amorphous Ga-Zn oxide (Ga:Zn = 2:1), Ga atom (bonded to 4 O; to 5 O without the defect; 2.50 Å from the defect) at an O vacancy with one H 2.3 Å away (charge -1; as H on metal; the missing O was bonded to 2 Ga and 1 Zn; the metals nearest to the vacant site are Zn at 1.2 Å, Ga at 1.7 Å, Ga at 2.5 Å, Ga at 3.0 Å and Ga at 3.1 Å) by HSE06 on r2SCAN geometries (remark: such values missed their lab check; a learned potential made the glass; metals trap two of the electrons) → ⁷¹Ga C_Q 9.2 MHz